{"compound": "B27 TiSi", "method": "WC", "remark": "doubtful: it includes the strain energy of another functional's geometry", "energy of formation [eV/atom]": -0.8, "measured": "formation enthalpy = -39.2 kcal/mol, or -0.85 eV/atom (298 K)"}
{"compound": "ordered AlAs0.75Sb0.25", "space_group": "Pmm2, No. 25", "method": "r²SCAN+rVV10", "energy of formation [eV/atom]": -0.5}
{"compound": "ordered Cd0.4Zn0.6Te", "space_group": "I-4m2, No. 119", "method": "HSE06 hybrid DFT", "energy of formation [eV/atom]": -0.6}
{"compound": "GaAlAsBi", "space_group": "R3m", "method": "PET-OMat-S (machine-learned potential)", "energy of formation [eV/atom]": -0.1}
{"compound": "AlLiSe2O8", "space_group": "C2/m, No. 12", "method": "DFT (PBEsol)", "energy of formation [eV/atom]": -1.4}
{"compound": "Mg2K2Si2O7", "space_group": "P-31m, No. 162", "method": "r2SCAN meta-GGA", "energy of formation [eV/atom]": -2.8}
{"compound": "Ta4W4CuRu", "space_group": "Cmmm", "method": "r²SCAN+D3(BJ)-ATM", "energy of formation [eV/atom]": -0.1}
{"compound": "rocksaline MoMgN2", "method": "DFT (PBEsol)", "energy of formation [eV/atom]": -1.0}
{"compound": "CuIn2O4", "space_group": "I4/mmm, No. 139", "method": "DFT (PBEsol)", "energy of formation [eV/atom]": -0.9}
{"compound": "SnMgCa2N", "space_group": "P4/mmm, No. 123", "method": "r²SCAN+D3(BJ)", "energy of formation [eV/atom]": -0.9}
{"compound": "Zn3MgCd2Te6", "space_group": "P1, No. 1", "method": "PET-OMat-S (machine-learned potential)", "energy of formation [eV/atom]": -0.5}
{"compound": "ZrHf2CN2", "space_group": "I4/mmm, No. 139", "method": "PET-OMAD-S (machine-learned potential)", "energy of formation [eV/atom]": -1.7}
{"compound": "K2CsCl3", "space_group": "P-3m1, No. 164", "method": "DFT-LDA", "remark": "doubtful: it includes the strain energy of another functional's geometry", "energy of formation [eV/atom]": -2.1}
{"compound": "GaAlPt4Lu4", "space_group": "C2/m, No. 12", "method": "DFT (PBEsol)", "energy of formation [eV/atom]": -1.1}
{"compound": "AuAg3Ca4P4", "space_group": "Imm2, No. 44", "method": "DFT-LDA", "remark": "doubtful: it includes the strain energy of another functional's geometry", "energy of formation [eV/atom]": -0.8}
{"compound": "AuAgRuV", "space_group": "Pmmm, No. 47", "method": "PET-OMat-S (machine-learned potential)", "energy of formation [eV/atom]": 0.2}
{"compound": "AlGaTe2Se", "space_group": "Cmc21, No. 36", "method": "r²SCAN+D4", "remark": "doubtful: it includes the strain energy of another functional's geometry", "energy of formation [eV/atom]": -0.5}
{"compound": "chalcopyrite InAuTe2", "method": "SOGGA", "energy of formation [eV/atom]": -0.1}
{"compound": "PbRbSbBr4Cl2", "space_group": "C2, No. 5", "method": "HSE06 hybrid DFT", "energy of formation [eV/atom]": -1.2}
{"compound": "PdCrHf2", "space_group": "Fm-3m, No. 225", "method": "RPA@r²SCAN", "remark": "doubtful: it includes the strain energy of another functional's geometry", "energy of formation [eV/atom]": -0.2}
{"compound": "ordered Sn0.5Si2.5C", "space_group": "Amm2, No. 38", "method": "DFT-LDA", "remark": "doubtful: it includes the strain energy of another functional's geometry", "energy of formation [eV/atom]": 0.4}
{"compound": "CdAu2Ag6Zn3", "space_group": "C2/m", "method": "PBEsol+D3(BJ)", "remark": "doubtful: it includes the strain energy of another functional's geometry", "energy of formation [eV/atom]": -0.1}
{"compound": "NbTi3C2N2", "space_group": "Pmm2, No. 25", "method": "HSE06 hybrid DFT", "remark": "doubtful: it includes the strain energy of another functional's geometry", "energy of formation [eV/atom]": -0.8}
{"compound": "Zn3SSeTe", "space_group": "Imm2, No. 44", "method": "r2SCAN meta-GGA", "energy of formation [eV/atom]": -0.8}
{"compound": "K6OPo2", "space_group": "P-3m1", "method": "r2SCAN meta-GGA", "energy of formation [eV/atom]": -1.1}
{"compound": "Al4N3Sb", "space_group": "Pmm2, No. 25", "method": "vdW-DF3-opt2", "remark": "doubtful: it includes the strain energy of another functional's geometry", "energy of formation [eV/atom]": -0.9}
{"compound": "MnCaSi2O6", "space_group": "R-3, No. 148", "method": "DFT (PBEsol)", "energy of formation [eV/atom]": -2.3, "measured": "MnCaSi2O6 (clinopyroxene, C2/c): formation enthalpy = -2947.2 kJ/mol (298 K)"}
{"compound": "ordered Ga0.2Al0.8P", "space_group": "I-4, No. 82", "method": "r²SCAN+D3(BJ)", "remark": "doubtful: it includes the strain energy of another functional's geometry", "energy of formation [eV/atom]": -0.7}
{"compound": "Al3Zr2Ge", "space_group": "Pmm2, No. 25", "method": "MACE-MPA-0 (machine-learned potential)", "energy of formation [eV/atom]": -0.4}
{"compound": "HgZn4SeTe4", "space_group": "R3m", "method": "PET-OMAD-S+D3(BJ) (machine-learned potential)", "energy of formation [eV/atom]": -0.3}
{"compound": "NbZr3N4", "space_group": "Pmm2, No. 25", "method": "mBEEF", "remark": "doubtful: it includes the strain energy of another functional's geometry", "energy of formation [eV/atom]": -1.6}
{"compound": "NbWC2", "space_group": "Pmm2, No. 25", "method": "HSE06 hybrid DFT", "energy of formation [eV/atom]": -0.2}